Calculated properties

* copper aluminum bismuth oxide Cu2AlBiO6 (space group R3): DFT-LDA density of states within about 0.2 eV of the Fermi level 1.058 states/eV per atom, largest spin moment on one atom 0.000 μB
* scandium zirconium silicide ScZr2Si (space group I-4m2): r²SCAN calculated band gap 0.0 eV
* CaGeO (space group P4/nmm): HSE (remark: doubtful: it includes the strain energy of another functional's geometry) formation energy -1.6 eV per atom
* HfZrMoPt intermetallic (space group P4mm): HSE formation energy -0.7 eV per atom
* MgZn4S3Se2 (space group R3m): HSE volume 22 Å³ per atom
* WCr2 intermetallic (space group Fd-3m): GGA-PBEsol (remark: without LO-TO splitting) highest zone-center phonon frequency 442 cm⁻¹
* CdPt5P (space group P4/mmm): r2SCAN+SOC volume 16 Å³ per atom
* NbTa2Mo intermetallic (space group Fm-3m), lattice fixed to that of NbW2Mo: r²SCAN mean distance to the nearest neighbour 2.764 Å, mean distance from the Ta site to its 8 nearest neighbours 2.764 Å
* titanium hafnium tantalum germanide TiHfTaGe6 (space group P2), external pressure of 3 GPa: GGA-PBEsol lowest optical phonon at the zone centre (negative if imaginary) 83.63 cm⁻¹
* LaRu2Si2B (space group P4/mmm): r²SCAN calculated band gap 0.0 eV
* yttrium phosphide YP5 (space group P2_1/m), +0.8% uniaxial strain parallel to [010]: HSE calculated band gap 0.7 eV
* lead magnesium chromium oxide Pb2MgCrO6 (space group I4/m): GGA-PBEsol (remark: without LO-TO splitting) highest zone-center phonon frequency 723 cm⁻¹
* CaIr2SiPb (space group I4mm), on the lattice of CaIr2SiGe: HSE density of states within about 0.2 eV of the Fermi level 0.208 states/eV per atom
* IrAsO4 (space group I4_1md): vdW-DF-C09 net magnetic moment 0.0 μB per atom
* lithium strontium phosphide LiSrP (space group P-6m2), biaxially strained by +1.2% in the (11-20) plane: GGA-PBEsol lowest optical phonon at the zone centre (negative if imaginary) 118.2 cm⁻¹
* calcium magnesium carbide CaMgC3 (space group Pmn2_1): DFT-LDA (remark: doubtful: the cell isn't fully relaxed) volume 14 Å³ per atom